DFT results

| formula | symmetry | method | bulk modulus [GPa] |
|---|---|---|---|
| tetragonal Ta5Mo2C8 | I4/mmm, No. 139 | DFT-r2SCAN | 298 |
| trigonal Nb5WOs2 | P3121, No. 152 | DFT-r2SCAN | 252 |
| Rb2NaLiCa4I12 | P21/c | r2SCAN+rVV10 | 17 |
| Nd2MgNi2 | P4/mbm | DFT-r2SCAN | 65 |